Calculated properties

Q: What does GFN1-xTB (tight binding) give for In3GaN4 [P3m1]?
A: The energy relative to the Pm phase is 14.42 meV atom⁻¹.

Task: estimate the DFT-PBE result for 2H-Si<sub>0.5</sub>Ge<sub>0.5</sub>.
Answer: energy relative to the Pm phase 20.64 meV atom⁻¹